{"formula": "Hf2Rh6C", "sg": "Fm-3m", "case": "(111) surface, 9.2 Å thick film", "xc": "HSE12", "density of states within about 0.2 eV of the Fermi energy [states/eV per atom]": 0.542}
{"formula": "Ru3PtAl4", "sg": "R-3m", "case": "(11-20) surface, 10.5 Å thick film", "xc": "r2SCAN+SOC", "density of states within about 0.2 eV of the Fermi energy [states/eV per atom]": 0.451}
{"formula": "TiTaSn", "sg": "I4/mmm", "case": "(001) surface, 14.6 Å thick film", "xc": "rVV10", "density of states within about 0.2 eV of the Fermi energy [states/eV per atom]": 0.619}
{"formula": "Sc4IrCu2Zn", "sg": "R-3m", "case": "(10-10) surface, 4.0 Å thick film", "xc": "rev-vdW-DF2", "density of states within about 0.2 eV of the Fermi energy [states/eV per atom]": 1.009}
{"formula": "Sr2Pd2Al", "sg": "Fdd2", "case": "(100) surface, 7.7 Å thick film", "xc": "DFT-PBEsol", "density of states within about 0.2 eV of the Fermi energy [states/eV per atom]": 0.707}
{"formula": "beta-MoNi4", "case": "(101) surface, 6.0 Å thick film", "xc": "AM05", "density of states within about 0.2 eV of the Fermi energy [states/eV per atom]": 1.295}
{"formula": "YNiCuZn", "sg": "R3m", "xc": "rMS-RPBEl", "density of states within about 0.2 eV of the Fermi energy [states/eV per atom]": 0.559, "average Fermi velocity [10⁵ m/s]": 5.318}
{"formula": "Sr3AgIn", "case": "(001) film, about 11 Å thick ({110} on the underlying tetragonal axes), with Sn for the outermost In", "xc": "DFT-r2SCAN", "remark": "doubtful", "density of states within about 0.2 eV of the Fermi energy [states/eV per atom]": 0.651}
{"formula": "AgCu4", "sg": "P4/nmm", "case": "(101) surface, 10.7 Å thick film", "xc": "DFT-PBEsol", "density of states within about 0.2 eV of the Fermi energy [states/eV per atom]": 0.311}
{"formula": "Sc2Hf3N4", "sg": "P-3m1", "case": "(10-11) surface, 10.8 Å thick film", "xc": "DFT-HSE06", "density of states within about 0.2 eV of the Fermi energy [states/eV per atom]": 0.227}
{"formula": "1T-Ta2CS2", "sg": "P-3m1", "case": "sheet, 1 layer", "xc": "DFT (LDA)", "density of states within about 0.2 eV of the Fermi energy [states/eV per atom]": 0.291}
{"formula": "ZrTa2WC4", "sg": "R3m", "case": "(11-20) surface, 7.9 Å thick film", "xc": "DFT-HSE06", "density of states within about 0.2 eV of the Fermi energy [states/eV per atom]": 0.299}
{"formula": "ordered Ba0.75Ca0.25", "case": "(110) film, about 14 Å thick, with strontium in place of the outermost barium", "xc": "DFT-r2SCAN", "density of states within about 0.2 eV of the Fermi energy [states/eV per atom]": 1.414}
{"formula": "CaPt2In", "sg": "P63/mmc", "xc": "r2SCAN+SOC", "density of states within about 0.2 eV of the Fermi energy [states/eV per atom]": 0.408}
{"formula": "NbMo2Pt", "sg": "Ama2", "case": "(110) surface, 4.1 Å film", "xc": "DFT-PBEsol", "remark": "doubtful", "density of states within about 0.2 eV of the Fermi energy [states/eV per atom]": 1.112}
{"formula": "Nb5W2", "sg": "I4/mmm", "case": "(100) surface, 4.8 Å thick film", "xc": "optPBE-vdW", "density of states within about 0.2 eV of the Fermi energy [states/eV per atom]": 0.920}
{"formula": "Y2PtAg", "sg": "P4/mmm", "case": "(110) surface, 5.0 Å film", "xc": "WC", "remark": "doubtful", "density of states within about 0.2 eV of the Fermi energy [states/eV per atom]": 0.882}
{"formula": "Ti2AgAl3", "sg": "Cmmm", "case": "(010) surface, 18.6 Å film", "xc": "DFT-r2SCAN", "density of states within about 0.2 eV of the Fermi energy [states/eV per atom]": 0.586}
{"formula": "In2BiTe", "sg": "Cmcm", "xc": "DFT-r2SCAN", "density of states within about 0.2 eV of the Fermi energy [states/eV per atom]": 0.289}
{"formula": "NbNi2Sn", "sg": "Fm-3m", "case": "(110) surface, 8.7 Å thick film", "xc": "GAM", "density of states within about 0.2 eV of the Fermi energy [states/eV per atom]": 0.621}
{"formula": "La3RhAl3Ge2", "sg": "P-62m", "xc": "DFT-HSE06", "density of states within about 0.2 eV of the Fermi energy [states/eV per atom]": 0.225}
{"formula": "molybdenum disilicide", "case": "(001) film, thickness t ≈ 8 Å", "xc": "WC", "density of states within about 0.2 eV of the Fermi energy [states/eV per atom]": 0.531}
{"formula": "CaLaSe2", "sg": "I41/amd", "case": "(001) surface, 11.9 Å film", "xc": "r2SCAN+SOC", "remark": "doubtful: the k-mesh, or the interpolation on it, may be too coarse", "density of states within about 0.2 eV of the Fermi energy [states/eV per atom]": 0.352}
{"formula": "Y8RuCu2", "case": "(110) film, about 10 Å thick (on the ordered crystal's own axes), with La for the outermost Y", "xc": "DFT-HSE06", "density of states within about 0.2 eV of the Fermi energy [states/eV per atom]": 0.595, "DOS spin polarization near E_F [%]": -0.54, "maximum spin magnetic moment on a single atom [Bohr magnetons]": 0.203}